r²SCAN on r²SCAN+rVV10 geometries gives a surface Ir atom (bonded to 9 Ir, and to Cl of the adsorbate; level with the adsorbate-free surface's top heavy atom; one of 3 alike) beside the adsorbed product of the step MoO2Cl2 → MoO2Cl* + Cl* on Ir(111) (clean surface) (adsorbed at a surface density of 0.98 × 10¹⁴ per cm²) (remark: the product may have lower forms) a Bader charge on Ir in the ground state of 0.06 e, a net Bader charge of the core-ionized iridium atom, core-hole charge included of -0.10 e and a difference between the highest and lowest initial-state Ir 4f7/2 shifts of like atoms of 0.10 eV.